Calculated properties

C at the coincidence interface of Cu(111) with two sheets of 2H-MoS2, 1 solute per 1.04 nm², 19:12 surface unit cell match, twist angle 6.6°, MoS2 strain -0.2% and -0.2%
functional: r²SCAN+rVV10
remark: not checked against measurements; an idealized interface, with no sites tried inside the MoS2; includes a transfer of charge that parted faces wouldn't have
E_seg^FS, interstitial solute from bulk Cu to the MoS2 fracture surface (negative = bound): 2.79 eV